With DFT (PBEsol), we obtain for an orthorhombic Co2 Cu2 Ni1(001) slab [Immm] (18.6 Å slab) a WF of 4.39 eV.
With DFT (PBEsol), we obtain for a trigonal Al1 In2 Sb3(11-20) slab [P3m1] (9.1 Å slab) an electron affinity χ of 3.97 eV.
Calculations on the (100) surface of CaPd2Ge2 [I4/mmm] (4.4 Å film) with DFT (LDA) yield a WF of 4.31 eV.
Calculations on the (11-20) surface of CdZnTe2 [P3m1] (6.6 Å film) with PBE0@PBE yield a calculated energy gap of 3.38 eV.
Calculations on monoclinic Al2 Ga1 In2 P5 [Cm] with DFT (PBEsol) yield a calculated E_g^dir of 1.594 eV.
Calculations on Ba4Zr2HfTiO12 [I4mm] with rSCAN yield an enthalpy of formation of -3.55 eV per atom.
With DFT (PBEsol), we obtain for a tetragonal Ge2 Th3(101) slab [P4/mbm] (7.3 Å slab) a N(E) within ~0.2 eV of E_F of 0.916 states/eV per atom.
With DFT (PBE), we obtain for trigonal Hf5 N6 Ti1 [P-3m1] a N(E) within ~0.4 eV of E_F of 0.326 states/eV per atom.
With PBE+D3(BJ), we obtain for the neutral Se vacancy in hexagonal Ga2 S1 Se1 [P-6m2] (32-atom cell, chemical potentials of the pure elements) an E_f of 2.67 eV.
Calculations on orthorhombic Pd3 Ti2 [Cmcm] with rev-vdW-DF2 yield a N(E) within ~0.2 eV of E_F of 0.812 states/eV per atom.
As measured, undoped SrTiO3 (perovskite, Pm-3m) has a band gap of 3.25 eV (indirect). With LDA+U, we obtain for substitutional Sc on the Ti site in tausonite (STO) (on 1 of 8 sublattice sites) a calculated largest energy gap near the Fermi level of 2.155 eV and a calculated ε(lowest unoccupied) − ε(highest occupied) of 0.000 eV.
With GLLB-SC, we obtain for Be2TeSe [P-4m2] a hole eff. mass (directional harmonic avg.) of 0.328 m₀.
With DFT (PBEsol), we obtain for a monoclinic magnesium metasilicate(001) slab [C2/m] (5.5 Å slab) an E_surf of 1.31 J m-2.
With DFT (r2SCAN), we obtain for a hexagonal Mo1 Ni1 P2(10-10) slab [P6_3/mmc] (8.7 Å slab) a WF of 5.02 eV.
With Stillinger-Weber (force field), we obtain for Cd2Zn2TeSe3 [R3m] (remark: doubtful: the cell and its end members may not have kept one structure) a mixing enthalpy with respect to R3m CdZnTe2 and R3m CdZnSe2 of 36.97 meV/atom.
As measured, CuGaSe2 (I-42d) has an electron affinity of 4 eV. With DFT (PBE), we obtain for a chalcopyrite copper gallium diselenide(110) slab [I-42d] (7.9 Å slab) an electron affinity χ of 4.00 eV.
Calculations on a Fe2P-type Pt2Ge(10-10) slab [P-62m] (17.6 Å slab) with SCAN yield a N(E) within ~0.2 eV of E_F of 0.245 states/eV per atom.
With DFT (r2SCAN), we obtain for the (11-20) surface of InGaPAs [R3m] (6.2 Å film) (remark: doubtful: it includes the strain energy of another functional's geometry) an E_surf of 0.66 J m-2.
With DFT (PBE), we obtain for a tetragonal Co1 Fe2 Pd1(110) slab [P4/mmm] (5.7 Å slab) (remark: doubtful) a spin polarization P close to the Fermi level of -61.05 %.
Calculations on orthorhombic Cr1 Ge2 Se3 [Immm] with WC yield a net magnetic moment μ of 0.67 μ_B/atom.
Calculations on the (100) surface of beta-MnO2 [P42/mnm] (4.5 Å film) with DFT (PBE) (remark: not the ground state) yield a net magnetic moment μ of 1.00 μ_B/atom.
With DFT (PBEsol), we obtain for monoclinic Ge3 Ni1 Pd3 Pt2 [Pm] an enthalpy of formation of -0.49 eV per atom.
With DFT (PBE), we obtain for rhombohedral Ge1 Mg2 O6 Ti1 [R3] an electron effective mass m* of 1.26 m₀.
With HSE06@PBE, we obtain for monoclinic Ge2 Hf1 O8 Zr1 [C2] a calculated largest energy gap near the Fermi level of 6.142 eV and a calculated ε(lowest unoccupied) − ε(highest occupied) of 6.142 eV.
With DFT (r2SCAN), we obtain for a rhombohedral C2 Mo1 Ti1(11-20) slab [R-3m] (4.5 Å slab) a WF of 4.17 eV.
Calculations on a (110) slab of iron platinum (~8 Å thick) with WC yield a calculated energy gap of 0.00 eV.
Calculations on rhombohedral Cd1 O6 Sn1 Ti1 Zn1 [R3] with mBJ (remark: doubtful) yield an electron effective mass m* of 1.41 m₀.
Calculations on tetragonal Ba2 Cu1 O2 Se1 [P4/mmm] with DFT (PBE) yield a unit cell dimension a of 4.063 Å and a c-axis length of 7.571 Å.
Calculations on the (10-10) surface of Sc2YN3 [P-3m1] (8.5 Å film) with DFT (PBE) yield a calculated energy gap of 0.00 eV.
With rVV10, we obtain for a neutral S vacancy (next to 3 Cr) in MoCrS4 [P-6m2] (24-atom cell) (remark: doubtful) an average outward movement of the atoms coordinating the defect site of 0.155 Å and a largest displacement magnitude among host-lattice atoms of 0.290 Å.
With PBE0, we obtain for cubic Cs3 H1 Te1 [Pm-3m] a calculated energy gap of 3.86 eV.
With DFT (r2SCAN), we obtain for F substituting for C in HfZr3CN3 [P3m1] (1 in 4) a N(E) within ~0.4 eV of E_F of 0.253 states/eV per atom.